Within rev-vdW-DF2, the elementary step *Al(CH<sub>3</sub>)<sub>3</sub>I + *MoI<sub>3</sub> → *Al(CH<sub>3</sub>)<sub>2</sub>I + *Mo(CH<sub>3</sub>)I<sub>3</sub> on the Mo(110) surface (remark: this method missed its lab check; an adsorbate has partly split; a pose with a barely broken bond is lower; a bond is so stretched that an adsorbate may be little more than its pieces; close to its periodic image, so may depend on the cell's size; the barrier may be far too high, as the path may not begin at the reactant's lowest pose; only an estimate, as no saddle converged; a reactant or product has no intact minimum) is found to have an energy barrier measured from the isolated adsorbed reactants of 0.55 eV.

the reaction NH3* + F* → NH2* + HF* on Ru(0001) was studied in r2SCAN+rVV10//rev-vdW-DF2 (remark: the same calculation in rev-vdW-DF2 missed its lab check; a lower minimum lies just before the saddle), where its energy barrier measured from the isolated adsorbed reactants equals 0.87 eV.